Simulation summary

Task: estimate the HSE06+D3(BJ) result for an O vacancy near the a-HfO$_2$/monolayer-WSe$_2$ interface (1.5 Å from interface 2 in a-HfO$_2$, coordinated by 3 Hf) (remark: one site in one model; one charge is only metastable; this method missed its lab check).
Answer: transition level above valence band of monolayer WSe2 (+1/0) 1.82 eV, transition level below conduction band of monolayer WSe2 (+1/0) -0.07 eV, transition level above valence band of amorphous HfO2 (+1/0) 4.11 eV and transition level below conduction band of amorphous HfO2 (+1/0) 1.44 eV